First-principles data

When monoclinic Ag2CO3 (at a pressure of 2.5 GPa) is calculated with HSE06 (remark: without LO-TO splitting), the maximum zone-center phonon frequency (no LO-TO splitting) is 1578 cm⁻¹.